Computed values

| crystal | space group | theory | electric field gradient Vzz at the Br site [10²¹ V/m²] | EFG asymmetry parameter η at Br | nuclear quadrupole resonance frequency of ⁷⁹Br [MHz] | ⁷⁹Br nuclear quadrupole coupling constant [MHz] |
|---|---|---|---|---|---|---|
| BrNO3 | P2_1 | r²SCAN+rVV10 | 132.43 | 0.04 | 494.4 | 988.5 |
| AgAuBr4 | I4/mcm | r²SCAN+rVV10 | 56.16 | 0.37 | 214.2 | 419.2 |
| BrO4Y3 | Cmcm | r²SCAN+rVV10 | -8.12 | 0.63 | 32.3 | 60.60 |